r2SCAN+rVV10 predicts that Li4PmTm3Te8 (space group R-3m) (remark: 4f levels left out) has an E_above_hull of 5 meV/atom, a density ρ of 6.27 g/cm^3 and a formation energy with SOC of -1.493 eV/atom.

r2SCAN+U gives Rb3MnO4 (space group #5) an electron DOS effective mass of 4.4 m₀, an effective DOS Nc (T = 300 K) of 2.3e+20 cm^-3, an E(next same-spin CB) − E(lowest CB) of 0.11 eV, an energy separation to the opposite-spin conduction band minimum of 0.46 eV, a valence-band hole effective mass of 11 m₀ and a mdh* of 8.7 m₀.